Simulation summary

## adsorbate-free Ru(0001), surface Ru atom (bonded to 9 Ru, and to Cl of the adsorbate; level with the adsorbate-free surface's top heavy atom; one of 6 alike) beside reacted WCl5 (split into Cl3W (on Ru) and 2 × Cl (on Ru)), coverage 0.99 × 10¹⁴ cm⁻²
PBEsol ΔSCF on r2SCAN+rVV10 geometries results
remark: its lab check passed, but had no case like this; other products may be lower
binding energy Eb of the ruthenium 3d5/2 level with respect to the Fermi energy after calibration to one experimental line: 279.71 eV
ΔEB(Ru 3d5/2) relative to the substrate line: -0.28 eV